Crystal, System, Functional, Remark, Result
second intermediate in the aqueous cleavage of the B-O bond of B(OH)2-OSi(OH)3 (a cluster model of borosilicate glass) by water, "3 further explicit waters, in pure water, associative path; at this point: adduct", B3LYP-D4/C-PCM, -, d(B–O) for the bond to the leaving group 1.468 Å
gaseous [B(OEt)3]2, -, PBE0-D3(BJ), -, B-O bond length (central atom to ligand) 1.364 Å; partial charge on the central B from IAO population analysis 0.67 e; Q_Bader of the central B 2.38 e; central atom–central atom distance 3.353 Å
gaseous B(OH), -, PBE0-D3(BJ), -, B-O bond length (central atom to ligand) 1.296 Å; partial charge on the central B from IAO population analysis 0.14 e; Q_Bader of the central B 0.86 e
third intermediate in the aqueous cleavage of the B-O bond of B(OH)2-OSi(OH)3 (a cluster model of borosilicate glass) by HF with acetic acid, "3 further explicit waters, etchant at 1 mol/L, its parts already together, associative path; at this point: adduct", B3LYP-D4/C-PCM, -, d(B–O) for the bond to the leaving group 1.610 Å; B–F distance to the incoming group 1.401 Å; new bond–leaving group bond angle 104 deg
second transition state in the aqueous cleavage of the B-O bond of [B(OH)3-OSiH3]⁻ (a cluster model of borosilicate glass) by H3PO4, "3 further explicit waters, etchant at 1 mol/L, dissociative path; at this point: B-O forms", B3LYP-D4/C-PCM, -, d(B–O) for the bond to the leaving group 3.702 Å; magnitude of the imaginary vibrational frequency 202 cm⁻¹; forming B–O bond distance 1.880 Å; entering group–reaction centre–leaving group angle 42 deg
the first transition state in the aqueous cleavage of the B-O bond of B(OH)2-OSi(OH)3 (a cluster model of borosilicate glass) by HO2⁻ (keeping its O-O bond), "3 further explicit waters, etchant at 1 mol/L, associative path; at this point: B-O forms", B3LYP-D4/C-PCM, -, d(B–O) for the bond to the leaving group 1.391 Å; magnitude of the imaginary vibrational frequency 158 cm⁻¹; forming B–O bond distance 2.247 Å; entering group–reaction centre–leaving group angle 95 deg
intermediate in the aqueous cleavage of the B-O bond of [B(OH)3-OSiH3]⁻ (a cluster model of borosilicate glass) by F⁻, "3 further explicit waters, etchant at 1 mol/L, dissociative path; at this point: with the bond broken and nothing in its place", B3LYP-D4/C-PCM, continuum solvation is poor at so high a charge, d(B–O) for the bond to the leaving group 3.471 Å
first transition state in the aqueous cleavage of the B-O bond of B(OH)2-OSi(OH)3 (a cluster model of borosilicate glass) by HF2⁻ with NH4⁺, "3 further explicit waters, etchant at 1 mol/L, its parts already together, associative path; at this point: B-F forms", B3LYP-D4/C-PCM, -, d(B–O) for the bond to the leaving group 1.391 Å; magnitude of the imaginary vibrational frequency 252 cm⁻¹; forming B–F bond distance 1.952 Å; entering group–reaction centre–leaving group angle 100 deg
transition state for gas-phase ligand exchange between Si(OCH₃)₄ and BH₃ to give SiH(OCH₃)₃ and BH₂OCH₃, S = 0 pathway, ωB97X-D3(BJ), -, forming B–O bond length 1.44 Å; MBO(B···O) for the bond being formed 0.90
intermediate of the gas-phase ligand exchange Rh(acac)(cod) + BH3 → RhH(cod) + BH2OC(CH3)(CHC(CH3)(O)), "singlet, with both the old and the new bonds; acac: acetylacetonate, cod: 1,5-cyclooctadiene", ωB97X-D3(BJ), -, boron–oxygen distance for the bond that the reaction forms 1.49 Å; boron-oxygen bond order from Mayer analysis for the bond that the reaction forms 0.78
first transition state in the aqueous cleavage of the B-O bond of B(OH)2-OPO(OH)2 (a cluster model of borophosphosilicate glass) by acid hydrolysis with H3O⁺, "3 further explicit waters, etchant at 1 mol/L, associative path; at this point: B-O forms", B3LYP-D4/C-PCM, -, d(B–O) for the bond to the leaving group 1.411 Å; magnitude of the imaginary vibrational frequency 183 cm⁻¹; forming B–O bond distance 2.123 Å; entering group–reaction centre–leaving group angle 95 deg
second intermediate in the aqueous cleavage of the B-O bond of B(OH)2-OSi(OH)3 (a cluster model of borosilicate glass) by HF, "3 further explicit waters, etchant at 1 mol/L, associative path; at this point: adduct", B3LYP-D4/C-PCM, -, d(B–O) for the bond to the leaving group 1.572 Å; B–F distance to the incoming group 1.416 Å; new bond–leaving group bond angle 104 deg